formula & symmetry & case & theory & result \\
\hline
3R-MoS2 & - & point defect Re(Mo) & r2SCAN+rVV10 & Bader charge of the Re atom (defect charge +1) 1.06 e; Bader charge of the Re atom (defect charge 0) 1.05 e \\
zinc-blende InP & F-43m & point defect Re(In) & r2SCAN+rVV10 & Bader charge of the Re atom (defect charge +2) 0.73 e; Bader charge of the Re atom (defect charge +1) 0.66 e; Bader charge of the Re atom (defect charge 0) 0.58 e \\